DFT results

Formula	Space group	System	Theory	Remark	Result
c-silicon	-	Pt<sub>Si</sub>–Te<sub>Si</sub> center, net spin moment: 1 μB for charge +1, 0 μB for charge 0	HSE06	the spin is unsure; such barriers missed their lab check, and real ones can be far lower	non-radiative electron-capture barrier by Marcus theory, starting from charge state +1 0.17 eV; hole capture barrier from Marcus theory (initial charge state 0) 0.28 eV
formation of Al(CH<sub>3</sub>)<sub>2</sub>* and Cl* from Al(CH<sub>3</sub>)<sub>2</sub>Cl* on the Al/Ni-terminated NiAl(110) slab with CO preadsorbed at a surface density of 8.5 nm⁻²	-	0.94 nm² of surface per periodic cell	harmonic transition-state theory on r2SCAN+rVV10//rev-vdW-DF2	the same calculation in rev-vdW-DF2 missed its lab check on clean surfaces' barriers; the saddle has no imaginary mode on a rigid slab; may be too fast, as any rise to the separated fragments isn't counted	log₁₀ of the forward rate constant k<sub>f</sub> (s⁻¹) at 200 °C 8.4; log₁₀ of the forward rate constant k<sub>f</sub> (s⁻¹) at 300 °C 9.2; log₁₀ of the forward rate constant k<sub>f</sub> (s⁻¹) at 400 °C 9.8
amorphous In-Ga oxide (In:Ga = 1:5)	-	O atom (bonded to 1 In and 3 Ga; 3.01 Å from the defect) at interstitial H (charge +1; as a hydroxyl; nearest metals Ga at 2.3 Å, In at 2.6 Å, Ga at 2.7 Å, In at 2.9 Å and In at 2.9 Å)	HSE06 on r2SCAN geometries	such values missed their lab check; a learned potential made the glass	¹⁷O NMR quadrupolar coupling parameter C_Q 2.86 MHz
a-SiO<sub>2</sub> (4.1 OH/nm²)	-	band of the C-H stretch of CH bonded to two C and Hf (5 modes per cell) at the reacting site before the step O-H* + (O)2Hf(C5H5)(NMe2)* → (O)3Hf(C5H5)* + HNMe2 (earlier: HfCp(NMe2)3 binds at O-H and loses NMe2 as HNMe2, then the grafted group loses NMe2 as HNMe2 to another O-H), cell covering 1.5 square nanometres	r2SCAN+rVV10	not checked against measurements; one small patch, and a learned potential made the glass	I<sub>IR</sub> per cell (E ⊥ surface) 0.2 km/mol
amorphous In-Zn oxide (In:Zn = 1:2)	-	O atom (neighbours Zn at 1.95 Å (which has 5 O), Zn at 1.95 Å (4 O), Zn at 2.01 Å (5 O), In at 2.11 Å (5 O); 3.52 Å from the defect) at an O vacancy holding one H (charge +1; as H on metal; the missing O was bonded to 1 In and 3 Zn; nearest metals Zn at 1.7 Å, Zn at 2.0 Å, Zn at 2.3 Å, In at 2.8 Å and In at 3.1 Å)	r2SCAN	not checked against measurements; a learned potential made the glass; includes a lasting rearrangement of the glass; without the cell's charged background, about 0.2 eV higher per unit of positive charge; with the core hole its sign may differ	O 1s binding energy shift in the initial-state approximation, relative to the O mean in the pristine film 0.17 eV; ΔE<sub>B</sub>(O 1s, initial state) with respect to the same site in the defect-free cell -0.28 eV
Ru(cod)(CO)3 adsorbed on Ru(0001) precovered with 7.5 O per nm²	-	1.59 nm² cell, cod: 1,5-cyclooctadiene	rev-vdW-DF2	this method missed its lab check on clean surfaces; a ligand is bound by another atom than usual	adsorbate binding energy (negative = attractive) -2.96 eV; change in adsorption energy relative to the clean surface (positive = weaker binding) 1.15 eV
reaction Ti(N(CH3)2)3(Cp)* → Ti(cyclo[CCHCHCHCH])(N(CH3)2)3* + H* on Si-terminated C54-TiSi2(111) precovered with 13.2 H per nm²	-	1.82 nm² of surface per periodic cell	harmonic transition-state theory on RPBE//rev-vdW-DF2	the layer has a lower arrangement that the search missed; the surface itself rearranges; counts from the reactant's rearranged layer; the top may be too high, as its layer is in a higher form than the reactant's; the search may have missed a lower arrangement of the layer; may include a further rebuilding of the surface; may be too fast, as any rise to the separated fragments isn't counted	log10(reaction probability per collision from the gas) at 300 °C, site blocking by the layer ignored -33.5
reaction Hf(cyclo[CCHCHCHCH])(Cp)* → Hf(Cp)* + cyclo[CCHCHCHCH]* on Si-terminated HfSi(210) (axes b < c < a)	-	-	harmonic transition-state theory on optB88-vdW//rev-vdW-DF2	the same calculation in rev-vdW-DF2 missed its lab check on barriers	log₁₀ of the forward rate constant k<sub>f</sub> (s⁻¹) at 200 °C 3.0; log₁₀ of the forward rate constant k<sub>f</sub> (s⁻¹) at 300 °C 4.7; log₁₀ of the forward rate constant k<sub>f</sub> (s⁻¹) at 400 °C 5.9; log10 of the reverse rate constant in s⁻¹ at 300 °C, per site at unit coverages 7.4
short-circuited Mo(110)/Pca2_1-Hf<sub>0.5</sub>Zr<sub>0.5</sub>O<sub>2</sub>(001)/Mo(110) heterostructure	-	8 cation planes thick, ordered alloy, bcc Mo strained to fit the film, abrupt single-domain model, polarization counted from cubic fluorite, with V in place of all the outermost cations and 1/2 O added for each outermost cation at its top interface, polarized toward the top interface	PBEsol on r2SCAN+rVV10 geometries	not checked against measurements; sensitive to spin	electric field across the film thickness (negative when opposing the polarisation) 3.3 MV/cm
N5 Ta4	I4/m	B<sub>i</sub>, lowest-energy site, B coordinated by 3 N, B from B<sub>2</sub>H<sub>6</sub> with H<sub>2</sub> released	r2SCAN	not checked against measurements	solution energy without ZPE correction 3.05 eV; ZPE-corrected solution energy 2.76 eV
amorphous Ga-Zn oxide (Ga:Zn = 1:5)	-	Zn atom (bonded to 4 O; 3.03 Å from the defect) at interstitial H (charge -1; as a hydroxyl; nearest metals Zn at 2.4 Å, Zn at 2.5 Å, Zn at 2.6 Å, Zn at 2.6 Å and Zn at 2.8 Å)	HSE06 on r2SCAN geometries	such values missed their lab check; a learned potential made the glass; it may ionize in a larger cell; metals trap two of the electrons, and in HSE06 such forms are almost never as stable as charge +1; includes a lasting rearrangement of the glass; the sign means little, as η is near 1	⁶⁷Zn quadrupole coupling constant (C_Q) 19.4 MHz
monoclinic hafnia	-	C<sub>O</sub>–Sc<sub>Hf</sub> center, charge +2, spin 1/2, on the O site with 3 Hf at a mean 2.08 Å, about C1 symmetry, nucleus: Hf with 6 O at 2.07 to 2.20 Å and 1 C at 2.29 Å, 2.29 Å from the atom with the most spin	HSE06	the isotropic part lacks core polarization	¹⁷⁷Hf HFC principal value A<sub>ii</sub> (lowest in magnitude) 23.0 MHz; intermediate-magnitude principal value of the ¹⁷⁷Hf hyperfine tensor 28.9 MHz; largest-magnitude principal value of the ¹⁷⁷Hf hyperfine tensor 61.6 MHz
entrance-channel complex of the protolysis TaBr<sub>5</sub>(g) + CH<sub>3</sub>CH(CH<sub>3</sub>)OH(g) → Ta(CH<sub>3</sub>CH(CH<sub>3</sub>)O)Br<sub>4</sub>(g) + HBr(g)	-	spin-zero state	PW6B95-D3(BJ)//ωB97X-D3(BJ)	not checked against measurements	ΔH(298 K) relative to separated reactants -92.4 kJ/mol
Ru(CO)<sub>4</sub>* → Ru(CO)<sub>3</sub>* + CO* on Al/Ru-terminated RuAl(110)	-	-	rev-vdW-DF2	this method missed its lab check; a bond is so stretched that an adsorbate may be little more than its pieces; a ligand is bound by another atom than usual; the barrier may be far too high, as the path may not begin at the reactant's lowest pose; it probably has a faster way to split; the saddle is mainly another motion than the bond's breaking; further bonds break past the saddle	E<sub>TS</sub> − E<sub>IS</sub>, with the adsorbed reactant as initial state 0.67 eV
reaction Mo(CH2CHCH2)Cp(CO)2* → Mo(CH2CHCH2)Cp(CO)* + CO* on Mo(110) precovered with 9.1 CO per nm²	-	1.75 nm² of surface per periodic cell	RPBE//rev-vdW-DF2	-	coverage-induced shift of the transition-state energy from its clean-surface value, both relative to the gas phase 4.93 eV
α-AlF3(01-12) at its fivefold site	-	ligand transfer F* + AlCl(CH3)2 → Cl* + AlF(CH3)2, which hands Cl to a top Al atom (originally bonded to 5 F), 1.92 nm² cell	r2SCAN+rVV10	-	zero-point vibrational energy correction to the adsorption energy before reaction 0.05 eV
an O vacancy near the interface of Hf0.5Zr0.5O2/SiO2 on Si(001)	-	4.6 Å into the amorphous Hf0.5Zr0.5O2 from interface 2, the first interface of SiO2 with Hf0.5Zr0.5O2, at a site bonded to 2 Hf + 1 Zr	HISS	one site in one model; a nearby site is lower; a lower state of another sort isn't counted; not converged with the cell's size; a lower structure may be missing; the same calculation in HSE06 missed its lab check	effective U for charge state +1 0.09 eV
loss of one H atom from adsorbed CHCHCHCCHCH to the Rh(100) surface, leaving CHCHCCHCCH* and H*	-	-	r2SCAN+rVV10//rev-vdW-DF2	the same calculation in rev-vdW-DF2 missed its lab check	E<sub>TS</sub> − E<sub>IS</sub>, with the adsorbed reactant as initial state 0.58 eV
single Zr adatom at a close-packed step of Nb(110)	-	-	RPBE	the same calculation in r2SCAN+rVV10 missed its lab check on barriers; the slab's magnetism may be an artefact	activation energy for adatom hopping along the foot of the step 0.277 eV; activation energy for hopping down over the step edge, starting at the upper edge 1.296 eV; step-down diffusion barrier via atomic exchange, relative to the upper-edge site 0.531 eV
wurtzite ZnO	P63mc	Cu on Zn's site next to a vacancy of Zn, net spin 4 μB at charge +1 and 3 μB at charge 0	HISS	the spin is unsure; such barriers missed their lab check, and real ones can be far lower	non-radiative electron-capture barrier by Marcus theory, starting from charge state +1 0.63 eV; classical barrier to hole trapping by the defect in charge state 0, from configuration-coordinate curves 0.00 eV; hole capture barrier from Marcus theory (initial charge state 0) 0.00 eV
a 5-layer stack of InSe in AbbA CaaC AbbA BccB CaaC stacking	-	sites lettered from the bottom, anions in capitals	LDA	not checked against measurements	in-plane lattice parameter a constrained to the monolayer value 3.951 angstrom; electrostatic potential step Δφ across the slab (vacuum above minus below) -19.1 mV; vertical 2D polarization (up is positive) -0.169 pC/m
atomic S on the TiN(100) surface	-	1.4 sulfur atoms per square nanometre, energetically most favourable site	rev-vdW-DF2	-	z(S) − z(top atoms of clean surface) 2.55 angstrom; S–Ti nearest-neighbour distance 2.14 angstrom; Bader charge of the sulfur atom -0.79 e
amorphous Ga<sub>2</sub>O<sub>3</sub>	-	O atom (bonded to 3 Ga at 1.85 to 1.92 Å) (the higher in coupling of 2 such), pristine, quenched model 6	LAK on r2SCAN geometries	such values missed their lab check; a learned potential made the glass	¹⁷O NMR quadrupolar coupling parameter C_Q 6.04 MHz
In2O3 (Ia-3) with P on 3.12% of the In sites (9.5×10²⁰ cm⁻³)	-	periodic array of neutral dopants, site beside 6 O, at the undoped r2SCAN lattice, site symmetry 2, no spin-orbit coupling	HSE06 on r2SCAN geometries	not checked against measurements	change in VBM energy due to doping, with the host atom cores as reference -0.072 eV; remaining spectral weight at the top of the valence band 79 %; percentage contribution of phosphorus to the valence band maximum (VBM) 0.0 %; E<sub>C</sub>(doped) − E<sub>C</sub>(undoped) with the host cores aligned -0.326 eV; unfolded spectral weight of the conduction band minimum 91 %; phosphorus character of the conduction band edge 0.7 %